{"compound": "ordered OsSi0.25Ge0.75", "space_group": "#146", "method": "evGW0@PBEsol", "theoretical VBM–CBM gap [eV]": 0.7}
{"compound": "Ti2RhGa3", "space_group": "#194", "method": "r²SCAN", "density of states within about 0.4 eV of the Fermi energy [states/eV per atom]": 0.547}
{"compound": "NbRu5Si4", "space_group": "#123", "method": "TASK", "remark": "doubtful", "density of states within about 0.2 eV of the Fermi energy [states/eV per atom]": 0.319}
{"compound": "ordered ZrIn0.5Al0.5", "space_group": "#139", "method": "PET-OMat-S (machine-learned potential)", "formation energy per atom [eV per atom]": -0.4}